Calculated properties

Formula  System  Functional  Remark  Result
gaseous MoO(NHSi(OSiH3)3)(OH)Br2  -  ωB97X-D3(BJ)  -  electric dipole magnitude 3.35 D
gaseous HOSiH2OSiH2OSiH2OSiH2OH  -  ωB97X-D3(BJ)  -  electric dipole magnitude 2.35 D
gaseous BBr3(PH3)  -  PBE0-D3(BJ)  -  dipole moment of the molecule, μ 5.25 D; highest occupied molecular orbital (HOMO) energy -7.57 eV; theoretical HOMO-LUMO energy gap 6.78 eV; E_ZPVE 90.0 kJ/mol; standard molar entropy at 298 K 384 J/(mol K); strongest infrared absorption peak, harmonic wavenumber 703 1/cm
gaseous triplet CuH2Cp  -  ωB97X-D3(BJ)  a species has a lower, rearranged form; a species is a high-lying triplet, not what would really form  electric dipole magnitude 3.74 D
gaseous ScBr2I  -  ωB97X-D3(BJ)  -  electric dipole magnitude 0.20 D
gaseous Sb(vinyl)  name: vinylantimony  ωB97M-V without VV10//ωB97X-D3(BJ)  -  permanent dipole moment (PDM) 0.60 D
gaseous BEtCl2  -  PBE0-D3(BJ)  -  dipole moment of the molecule, μ 1.52 D; highest occupied molecular orbital (HOMO) energy -8.89 eV; theoretical HOMO-LUMO energy gap 7.64 eV; E_ZPVE 188.7 kJ/mol; standard molar entropy at 298 K 339 J/(mol K); strongest infrared absorption peak, harmonic wavenumber 917 1/cm
gaseous AsCl2Br  name: bromodichloroarsine  ωB97M-V without VV10//ωB97X-D3(BJ)  -  permanent dipole moment (PDM) 1.52 D